Calculated properties

crystal & space group & case & theory & remark & calculated band gap [eV] & lab value \\
\hline
barium iridium trioxide (BaIrO3) & #186 & (11-20) surface plane, film thickness 11.4 Å & HSE06 & - & 0.00 & bulk BaIrO3 (9R, C2/m): optical gap 0.15 eV (single crystal, approximate, gap opening below the 180 K magnetic transition) \\
MgAg2SnTe3Se & Cm & - & HSE12s & - & 0.85 & - \\
K3BP2 & #15 & - & HISS & - & 2.60 & - \\
Na5GaGe2 & #11 & (100) surface plane, film thickness 11.1 Å & HISS & - & 0.24 & - \\
Sc2Hf3N4 & #164 & (10-11) surface plane, film thickness 10.8 Å & HSE12s & - & 0.00 & - \\
Hf2ZrSnS8 & #12 & two-dimensional crystal, number of layers: 2 & HSE12 & - & 2.08 & - \\
MgPd5Zn2 & #139 & (100) surface plane, film thickness 4.1 Å & r2SCAN+D3(BJ)+SOC & - & 0.00 & - \\
Al5P2Sb3 & #119 & (100) surface plane, film thickness 4.2 Å & LDA & - & 1.11 & - \\
TiNb5 & #65 & - & HSEsol & - & 0.00 & - \\
NbTi5C6 & C2/m & (010) surface, 4.6 Å film & HSE06 & - & 0.00 & - \\
RbKAu2 & #38 & (010) surface plane, film thickness 9.3 Å & r²SCAN & - & 0.00 & - \\
MgAlB4 & #191 & - & TASK & - & 0.00 & MgAlB4 (phase not stated): band gap 0 eV (a metal, no gap) \\
Co2Ge3 & #15 & (010) surface plane, film thickness 9.9 Å & HSE06 & - & 0.00 & - \\
SrAl & #12 & - & v2-sregTM & - & 0.00 & - \\
Au2In6Sn & #164 & (10-10) surface plane, film thickness 12.1 Å & r²SCAN & - & 0.00 & - \\
ZnSiAsP & I212121 & - & HSE06 & - & 1.87 & - \\
ThNI & P4/nmm & sheet, 2 layers & HSE06+D3(BJ) & - & 3.82 & - \\
Au6Cu5In & - & film, in (001) orientation,, ~13 Å thick ({110} of the parent cubic lattice), outermost Au replaced by Ag & N12 & - & 0.00 & - \\
Co4ZnGa3 & #123 & (110) surface plane, film thickness 4.0 Å & PBEsol+DMFT & - & 0.00 & - \\
PtAu3 & #139 & (100) surface plane, film thickness 4.1 Å & HSE06 & - & 0.00 & - \\
aluminium oxide (Al2O3) & #15 & - & HSE06 & - & 6.54 & Al2O3 (corundum, R-3c): band gap 9.1 eV (300 K, normal-incidence specular reflectance) \\
KMg2Cd2As3 & #166 & - & HISS & - & 1.13 & - \\
Ba3As2Sb & #189 & - & revTPSS & - & 0.23 & - \\
SrIr2Si2 & #139 & (100) surface plane, film thickness 4.1 Å & HSE06 & - & 0.00 & - \\
In2GaBP4 & Pmm2 & - & LDA & - & 0.49 & - \\
Rh4Co6NiRu & #2 & - & HSE12s & doubtful: the cell isn't fully relaxed & 0.00 & - \\
La2Ir2Pt4Zn & #12 & - & HSE06 & - & 0.00 & - \\
Sr4PbSe5 & #87 & (100) surface plane, film thickness 9.8 Å & GW (G0W0@PBEsol) & - & 3.08 & - \\
HfNbIn & I4mm & (110) surface, 12.5 Å film & HSE06 & - & 0.00 & - \\
ScGeSbTe4 & Cm & - & sX-LDA & - & 0.63 & - \\
HfZr4CN4 & #44 & (010) surface plane, film thickness 4.6 Å & HSE03 & - & 0.00 & - \\
VPd & #129 & - & PBEsol+SOC & - & 0.00 & - \\